Relaxed structures from a DFT study of these cases:
- the sublimation Ga2(C7H17N2O)2(Me)4(s) → Ga2(C7H17N2O)2(Me)4(g) (C7H17N2O has SMILES CN(C)CC([O-])CN(C)C); molecular crystal, hypothetical packing copied from the In analogue, an ordered model of a disordered crystal
- the sublimation 1/2 Ga2(C7H17N2O)2(Me)4(s) → GaC9H23N2O(g) (C7H17N2O has SMILES CN(C)CC([O-])CN(C)C); molecular crystal, hypothetical packing copied from the In analogue, an ordered model of a disordered crystal
- gaseous Ga2(C7H17N2O)2(Me)4 in the saturated vapor over solid Ga2(C7H17N2O)2(Me)4 (C7H17N2O has SMILES CN(C)CC([O-])CN(C)C); molecular crystal, hypothetical packing copied from the In analogue, an ordered model of a disordered crystal
- gaseous GaC9H23N2O in the saturated vapor over solid Ga2(C7H17N2O)2(Me)4 (C7H17N2O has SMILES CN(C)CC([O-])CN(C)C); molecular crystal, hypothetical packing copied from the In analogue, an ordered model of a disordered crystal
- gaseous Ga2(C7H17N2O)2(Me)4 (C7H17N2O has SMILES CN(C)CC([O-])CN(C)C); hypothetical packing copied from the In analogue, an ordered model of a disordered crystal
- gaseous GaC9H23N2O, the monomer of Ga2(C7H17N2O)2(Me)4 (C7H17N2O has SMILES CN(C)CC([O-])CN(C)C); hypothetical packing copied from the In analogue, an ordered model of a disordered crystal

They can include metastable forms, forms that only their symmetry keeps from distorting, and reference structures, such as a clean host or a free molecule. Many lattices were held, and may come from another functional.

A free molecule (9 C, 1 Ga, 23 H, 2 N and 1 O atoms), relaxed in rev-vdW-DF2:
36
pbc="F F F"
H -1.737 -3.263 -0.111
H -0.078 -2.581 -0.179
H -0.501 -3.779 1.086
H -3.19 -2.649 1.692
H -2.701 -1.392 2.86
H -1.994 -3.039 2.965
H 0.943 3.326 0.964
H 1.816 3.175 -0.6
H 2.112 1.988 0.697
H -0.24 3.126 -1.846
H -1.196 3.311 -0.341
H -1.505 1.927 -1.442
H -0.635 0.19 -3.441
H -1.287 -0.662 -2.007
H -0.107 -1.462 -3.065
H 3.301 0.025 -2.856
H 3.551 1.054 -1.427
H 2.716 1.699 -2.871
H -0.563 -0.679 2.94
H 0.551 -1.965 2.409
H -1.248 0.458 0.32
H -0.671 1.591 1.59
H 1.349 0.282 1.924
O 1.28 -0.737 0.123
N -1.298 -1.81 1.345
N 0.272 1.761 -0.319
Ga 1.118 0.174 -1.516
C -0.88 -2.917 0.487
C -2.341 -2.243 2.264
C 1.348 2.615 0.22
C -0.727 2.58 -1.025
C -0.386 -0.496 -2.617
C 2.845 0.81 -2.233
C -0.171 -1.198 2.047
C -0.356 0.943 0.747
C 0.609 -0.164 1.215
